Computed values

4H-SiC (P63mc), Al on Si's site next to Be on Si's site, 4H polytype, charge 0, spin 1/2, on the hexagonal site of Si and the quasi-cubic site of Si, about Cs symmetry, nucleus: C with 3 Si at 1.86 to 1.87 Å and 1 Be at 2.10 Å, with the most spin, mean of 2 alike; HSE06 (remark: the ground state is unsure; may be spin-contaminated); A_iso(¹³C): 48.2 MHz; ¹³C anisotropic hyperfine parameter b (A∥ = a + 2b): 37.2 MHz; Voronoi spin population of the atom: 0.403 electrons; integrated s spin density inside the atomic PAW sphere: 0.014 electrons; p-orbital spin population in the atom's PAW sphere: 0.217 electrons
diamond (C), substitutional palladium impurity (PdC), charge -1, spin 3/2, about Td symmetry, nucleus: C with 4 C at 1.52 to 1.54 Å, 5.06 Å from the atom with the most spin, mean of 12 alike; DD-PBE0 on HSE06 geometries; A_iso(¹³C): 1.83 MHz; ¹³C anisotropic hyperfine parameter b (A∥ = a + 2b): 0.37 MHz; Voronoi spin population of the atom: 0.006 electrons